First-principles data

| crystal | symmetry | case | theory | remark | result |
|---|---|---|---|---|---|
| iridium monosilicide | Pnma, orthorhombic | suspended (001)-oriented film, 1.26 nm in thickness,, slab of 16 atomic planes cleaved to leave Si 0.89 Å above the underlying Ir plane on each face, conduction along [010] at 300 K | r2SCAN | not checked against measurements | ballistic conductance per unit width 10.8 G₀/nm; G_ballistic/A 0.667 ×10¹⁵ S/m²; bulk-normalized ballistic conductance per area 0.980; conductivity relative to bulk at the same constant relaxation time 0.803 |
| Nb(CH₃)₃Cl₂* → Nb(CH₂)(CH₃)₂Cl₂* + H* on the Si-terminated NbSi₂(101̄2) surface with 6.5 CH₃/nm² preadsorbed | - | supercell area of 1.53 nm² | RPBE//rev-vdW-DF2 | the surface itself rearranges; the barrier may be far too high, as the path may not begin at the reactant's lowest pose; the saddle has no imaginary mode on a rigid slab; the layer rearranges into a higher form than its reference, and a lower one may exist; may include a further rebuilding of the surface; the reactant is unbound in this method, so this means little | energy barrier for the surface reaction from the adsorbed initial state 3.24 eV |
| bare, unpassivated (1̄11) surface of the monoclinic polymorph of HfO₂ | - | Cl atom (bonded to 2 Hf of the surface) of the adsorbed product of the step ZrCl4 → ZrCl3* + Cl*, surface coverage 0.76 nm⁻² | HSE06 ΔSCF on r2SCAN+rVV10 geometries | its lab check passed, but had no case like this; the product may have lower forms | Cl 2p3/2 BE (vs. E_vac of the adsorbate-free surface, one-point calibration to experiment) 203.41 eV |
| INT3 of OH⁻ attack on the Si-N bond of the SiF₃-N(CH₃)₂ cluster model of SiCN in aqueous solution | - | 3 further explicit waters, etchant at 1 mol/L, associative path; at this point: adduct | ωB97M-V/SMD//B3LYP-D4 | - | Wiberg bond order between the central Si and the leaving N 0.37; intrinsic atomic orbital partial charge on the central silicon atom 1.95 e; intrinsic atomic orbital (IAO) charge of the departing nitrogen -0.48 e; Si-O Wiberg bond order (new bond) 0.91 |